First-principles data

r2SCAN predicts that the (021) surface of HfAu3 [Pmmn] (ending in HfAu3 over HfAu3) has a surface relaxation Δz of the outer Au atoms (relative to the slab center, outward positive) of -0.08 Å and a surface relaxation Δz of the outer Hf atoms (relative to the slab center, outward positive) of -0.37 Å.

r2SCAN gives the (101̄0) CN₂O₂Y₂ surface [#164] (terminated by a half-occupied layer of CN₂, with YO beneath) a surface relaxation Δz of the outer C atoms (relative to the slab center, outward positive) of -0.26 Å.

r2SCAN predicts that the (111) surface of B2 HfRu [Pm-3m] (ending in half a plane of Ru over Hf) has a surface relaxation Δz of the outer Ru atoms (relative to the slab center, outward positive) of -0.37 Å.

r2SCAN+rVV10 gives the (101̄) Sn₅Te₆ surface [#12] (Sn₅Te₆-terminated, with Sn₅Te₆ beneath) a surface relaxation Δz of the outer Sn atoms (relative to the slab center, outward positive) of -0.17 Å.